Q: What does WC give for tetragonal ordered KMg0.5Cd0.5P (P-4m2)?
A: The enthalpy of formation is -0.54 eV atom⁻¹.